Computed values

With r²SCAN, we obtain for an O atom (bonded to 2 Ga and 1 Zn; 2.62 Å from the defect) at an O vacancy (charge 0; the missing O was bonded to 1 In, 1 Ga and 2 Zn; nearest metals Ga at 1.4 Å, Zn at 1.4 Å, In at 2.5 Å, Zn at 2.7 Å and Zn at 3.4 Å) in non-crystalline In–Ga–Zn oxide with [In]:[Ga]:[Zn] = 1:3:2 (remark: not checked against measurements; a learned potential made the glass; with the core hole its sign may differ) an initial-state contribution to the O 1s binding energy shift from the average over O atoms in the defect-free film of -0.31 eV and a ΔE_B(O 1s, initial state) with respect to the same site in the defect-free cell of -0.18 eV. Calculations on an O atom (bonded to 1 In, 1 Ga and 1 Zn; 3.04 Å from the defect) at an O vacancy holding one H (charge +1; as H on metal; the missing O was bonded to 2 In and 2 Zn; nearest metals Zn at 1.8 Å, In at 2.2 Å, Zn at 2.6 Å, In at 3.1 Å and Ga at 3.1 Å) in non-crystalline In–Ga–Zn oxide with [In]:[Ga]:[Zn] = 3:1:1 with r²SCAN (remark: not checked against measurements; a learned potential made the glass; without the cell's charged background, about 0.2 eV higher per unit of positive charge; with the core hole its sign may differ) yield an initial-state contribution to the O 1s binding energy shift from the average over O atoms in the defect-free film of 0.24 eV and a ΔE_B(O 1s, initial state) with respect to the same site in the defect-free cell of 0.11 eV.